DFT results

r²SCAN run on Cr2GaC (P63/mmc), neutral missing Cr atom (VCr), Cr-rich finished: ΔEf without atomic relaxation = 2.56 eV, Δμ_tot = 2.6 Bohr magnetons
HSE run on α-Al2O3, La–vacancy defect pair (LaAl–VAl) (remark: La_Al–v_Al can rearrange into a lower defect) finished: defect magnetic moment μ in the q = -1 state = 0 Bohr magnetons
r²SCAN with HSE06 band edges run on Ga4As3P (P-43m), missing Ga atom (VGa) finished: photoluminescence linewidth at 300 K for recombination of a conduction-band electron with the defect in charge state -2 = 0.24 eV
r²SCAN with HSE06 band edges run on trirutile ZnSb2O6, Al at the Zn position (AlZn) finished: trap level Et − Ev (0/+) = 2.74 eV, trap depth Ec − Et (0/+) = 0.02 eV
r²SCAN+rVV10 with HSE06 band edges run on Cd4TeSe3 (Pmm2), interstitial Se, in the growth that favours it most (remark: further charges may be stable) finished: E_form (EF at midgap) = 1.94 eV
r²SCAN+rVV10 with HSE06 band edges run on AgAlTeSe (I212121), missing Al atom (VAl), in the growth that favours it most finished: formation energy at the VBM for charge state +3 = 2.07 eV, formation energy at the VBM for charge state +2 = 2.56 eV, formation energy at the VBM for charge state -1 = 2.87 eV, formation energy at the VBM for charge state -2 = 4.04 eV, formation energy at the VBM for charge state -3 = 5.77 eV
r²SCAN+rVV10 run on Ba5SiO4Br6 (C2/c), (12-1) surface, ending in Si over BaOBr2, from the bulk band edges finished: valence band maximum below the vacuum level = 5.74 eV
r²SCAN run on perovskite SrMoO3(111) surface (Pm-3m), top layer SrO3, then Mo and, on the other side, top layer Mo, then SrO3 finished: γ_avg = 1.79 J m-2, average tensile surface stress (τ11 + τ22)/2 = 0.3 N/m
HSE run on MgNiO3(10-14) surface (R-3), top layer O, then 2 O, from the bulk band edges finished: CBM depth below vacuum = 5.40 eV
r²SCAN run on nine-layer rhombohedral BaRuO3(10-11) surface, top layer Ba, then O, from the bulk band edges finished: valence band maximum below the vacuum level = 3.53 eV
HSE run on Sr6TiO8 (Fm-3m), Ho at the Sr position (HoSr) (remark: further charges may be stable; 4f levels left out) finished: trap level Et − Ev (0/+) = 3.93 eV, trap depth Ec − Et (0/+) = 0.82 eV
r²SCAN with HSE06 band edges run on ordered Sn0.5Ge0.5O2 (I4_1md, no. 109), Ho replacing Sn, in the growth that favours it most (remark: further charges may be stable) finished: E_form (EF at midgap) = 2.68 eV
r²SCAN with HSE06 band edges run on CdGeAsP (I212121), O at the P position (OP), in the growth that favours it most finished: E_form (EF at midgap) = 1.90 eV
r²SCAN with HSE06 band edges run on MgSiAsP (I212121), antisite Si on the Mg sublattice (SiMg) finished: ZPL (h⁺ capture at q = +1) = 1.12 eV, structural relaxation energy after a defect of charge +1 captures a hole = 0.42 eV, mean phonon energy of the q → q + 1 hole-capture transition with q = +1 = 34 meV, Huang–Rhys factor (lower bound) for hole capture in the +1 charge state = 12.3, ΔEb (classical, nonradiative hole capture, q = +1) = 0.29 eV, peak emission energy Eem for hole capture at charge +1 (if radiative) = 0.70 eV
r²SCAN+U run on CaCo2F6 (P-31m), (10-11) surface, ending in F over F and Co finished: energy of occupied surface states above the valence band maximum = 0.19 eV, directionally averaged tensile surface stress = 0.7 N/m
r²SCAN run on Ba3LaInO6(12-32) surface (R-3c), top layer half a layer of La2O2, then O, Ba and 2 O, from the bulk band edges finished: valence band maximum below the vacuum level = 3.90 eV